Calculations on the reaction In(CH3)3(g) → In(CH3)2* + CH3* (dissociative adsorption; In(CH3)2 goes to the N atom and CH3 to the Al atom) at two top atoms that face each other across a trough (bare Al and bare N) on bare AlN(10-10) (lateral cell area of 1.23 nm²) with r2SCAN+rVV10 (remark: not checked against measurements) yield an adsorption energy before reaction (negative if bound) of -2.35 eV and an energy change on going from the separated reactants to the product of -2.55 eV. With rev-vdW-DF2//r2SCAN+rVV10, we obtain for the reaction O-H* + VOCl3 → O-VCl3(OH)* (addition across a double bond) on SiO2(101) surface (α-cristobalite) bearing 4.9 OH/nm² as single silanols (lateral cell area of 1.63 nm²) (remark: not checked against measurements) an adsorption energy before reaction (negative if bound) of -0.37 eV and an energy change on going from the separated reactants to the product of -0.04 eV. With HSE06-D3(BJ)//r2SCAN+rVV10, we obtain for the reaction SiH4(g) → SiH3* + H* (dissociative adsorption) at two top atoms that face each other across a trough (bare Si and bare Si) on H-covered Si(110) surface, apart from the reacting sites (lateral cell area of 1.25 nm²) (remark: not checked against measurements) an adsorption energy before reaction (negative if bound) of -0.28 eV and an energy change on going from the separated reactants to the product of -2.51 eV. Calculations on the etch step (*Ge)SiH3 + HCl(g) → *GeH + SiH3Cl(g) (HCl breaking the last Si-Ge back bond) on hydrogen-terminated germanium (111) with one Ge-H bond per top-layer atom (1.25 nm² slab model) with HSE06-D3(BJ)//r2SCAN+rVV10 with a ωB97M-V cluster correction (remark: not checked against measurements) yield a reactant adsorption energy (negative if bound) of -0.18 eV, a net energy change from isolated reactants to isolated products of -0.44 eV, a reaction energy ΔE_r (free reactants to adsorbed products, desorption excluded) of -0.71 eV and an E_des of the gaseous product of 0.27 eV. Calculations on the reaction InMe3 → InMe2* + Me* (dissociative adsorption) on InAs(110) clean surface (lateral cell area of 1.57 nm²) with RPBE//r2SCAN+rVV10 (remark: not checked against measurements) yield an adsorption energy before reaction (negative if bound) of 0.03 eV and an energy change on going from the separated reactants to the product of -0.17 eV. With RPBE//r2SCAN+rVV10, we obtain for the etch step (*N)3SiF + HCl(g) → (*N)2SiClF + *NH (HCl breaking the Si-N back bond) on β-Si3N4(10-10) slab capped with 4.5 NH2/nm² and 4.5 NH/nm² (1.32 nm² slab model) (remark: not checked against measurements; a proton is already shared or passed in the adsorbed state) a reactant adsorption energy (negative if bound) of -0.81 eV. With HSE06-D3(BJ)//r2SCAN+rVV10, we obtain for the reaction AsH3(g) + Cl* → AsH2* + HCl(g) (exchange with a surface group; the molecule's H atom bonds to the surface group's Cl atom, and the rest of the molecule stays on the surface) at a surface In atom on otherwise clean InP(111)A-2×2 (a neighbouring P bears H, 1.80 nm² cell) (remark: not checked against measurements) an adsorption energy before reaction (negative if bound) of -0.67 eV, an E(separated products) − E(separated reactants) of 0.85 eV, an E(adsorbed products) − E(separated reactants), before desorption of 0.34 eV and an energy required to desorb the gaseous product of 0.51 eV. With RPBE//r2SCAN+rVV10, we obtain for the ligand transfer O* + NbCl5 → O-NbCl4* + Cl*, which hands Cl to a top Al atom (originally bonded to 3 O) on bare amorphous Al2O3 (1.11 nm² cell) (remark: not checked against measurements; a ligand has nearly transferred in the adsorbed state; one patch of a glass that a learned potential made) an adsorption energy before reaction (negative if bound) of -1.28 eV. Calculations on the reaction Al(CH3)3(g) + H* → Al(CH3)2* + CH4(g) (exchange with a surface group; the molecule's C atom bonds to the surface group's H atom, and the rest of the molecule stays on the surface) at a surface N adatom on H-covered InN(0001)-2×2 with N adatoms (1.30 nm² cell) with r2SCAN+rVV10 (remark: not checked against measurements) yield an adsorption energy before reaction (negative if bound) of -1.97 eV, an E(separated products) − E(separated reactants) of -1.31 eV, an E(adsorbed products) − E(separated reactants), before desorption of -1.56 eV and an energy required to desorb the gaseous product of 0.25 eV. Calculations on the reaction W(CO)6 → W(CO)5* + CO* (dissociative adsorption) on bare Pt(111) (1.07 nm² cell) with rev-vdW-DF2//r2SCAN+rVV10 (remark: not checked against measurements; its electronic state is in doubt) yield an adsorption energy before reaction (negative if bound) of -2.11 eV, an energy change on going from the separated reactants to the product of -3.12 eV and a reaction energy at the most stable site found, from separated reactants to product of -3.30 eV. With RPBE//r2SCAN+rVV10, we obtain for the reaction Al(CH3)3(g) → Al(CH3)2* + CH3* (dissociative adsorption; Al(CH3)2 goes to the Ga atom and CH3 to the As atom) at two top atoms that face each other across a trough (bare Ga and bare As) on clean GaAs(110) (1.35 nm² cell) (remark: not checked against measurements) an adsorption energy before reaction (negative if bound) of 0.01 eV and an energy change on going from the separated reactants to the product of 0.96 eV.